First-principles data

short-circuited Mo(110)/Hf0.5Zr0.5O2(001)/Mo(110) capacitor with a polar Pca2_1 film, 8 cation planes thick, ordered alloy, bcc Mo strained to fit the film, abrupt single-domain model, polarization counted from cubic fluorite, with Pt in place of the metal of the electrode's first plane at its top interface, polarized toward the top interface, at the interface that the polarization points toward
functional: r²SCAN+rVV10
remark: not checked against measurements; an electrode reconstructed; the film reconstructed here
number of contacts per unit area between film O and electrode Pt atoms: 5.0 per nm²
minimum distance between O in the film and Pt in the electrode: 2.21 Å
mean contact distance d(O_film–Pt_electrode): 2.27 Å
number of contacts per unit area between film Hf and electrode Pt atoms: 12.6 per nm²
minimum distance between Hf in the film and Pt in the electrode: 2.72 Å
mean contact distance d(Hf_film–Pt_electrode): 3.23 Å